Simulation summary

CH₂CHCO on Rh(111) | rev-vdW-DF2 | shortest bond from adsorbate C to surface Rh 2.04 Å | shortest bond from adsorbate O to surface Rh 2.11 Å | C-H bond length within the adsorbate 1.10 Å | longest C-C bond length within the adsorbate 1.47 Å | C-O bond length within the adsorbate 1.28 Å